DFT results

* PbGe3SSeTe2 (Pmm2, No. 25): rev-vdW-DF2 (remark: doubtful: it includes the strain energy of another functional's geometry) mixing energy relative to Pb4SSeTe2 and Ge4SSeTe2 in the Pmm2 structure 6.661 meV atom⁻¹
* Ga2AlSb3 (Cm, No. 8), Ga(Al)^×, supercell size: 30 atoms: r²SCAN mean outward relaxation of the nearest neighbours around the defect -0.012 angstrom, max. displacement of host atoms 0.013 angstrom
* B3PAsSb (P3m1, No. 156), (11-20) slab, 3.4 Å thick: WC conduction band minimum below the vacuum level 3.93 eV
* GaAs (gallium arsenide), (10-10)-oriented film, roughly 10 angstroms thick: PBE conduction band minimum below the vacuum level 3.76 eV